SrLiNaSiO₄ [I-4, No. 82], -3% biaxial strain in the (001) plane
functional: r2SCAN
lowest optical phonon at the zone centre (negative if imaginary): 138.7 cm⁻¹
mean electronic relative permittivity: 2.807
long-wavelength refractive index (mean over directions): 1.675
birefringence (extraordinary less ordinary index): 0.015

PtRu₂ [P6₃/mmc, No. 194]
functional: optB88-vdW
density of states within about 0.2 eV of the Fermi level: 1.165 states/eV per atom

Sn5GeSi4C2 [Cm]
functional: PBEsol
highest zone-centre vibration of the computed cell: 783.3 cm⁻¹
energy of mixing from Ge3Si2C and Sn3Si2C in the Imm2 structure: 40.72 meV/atom

Zn₅Pb₂S₅Te₂ [R3m, No. 160], on the lattice of Cd2Zn5S5Te2
functional: PBEsol
lowest optical phonon at the zone centre (negative if imaginary): -42.60 cm⁻¹

ordered YTe₀.₅Se₁.₅ [P-4m2, No. 115]
functional: HSE06
remark: doubtful: it includes the strain energy of another functional's geometry
formation energy: -1.64 eV per atom

AuAg [R-3m]
functional: r2SCAN
resistivity at 300 K: 2.7 μΩ cm

NiCo₃ [Pm-3m, No. 221], at 3 GPa
functional: HSE06
density of states within about 0.2 eV of the Fermi level: 0.407 states/eV per atom
spin polarisation near the Fermi level: -37.54 %
largest spin moment on one atom: 2.063 μB

In₂CoAgAu₂ [C2, No. 5]
functional: r2SCAN
remark: not the ground state; doubtful
formation energy: 0.02 eV per atom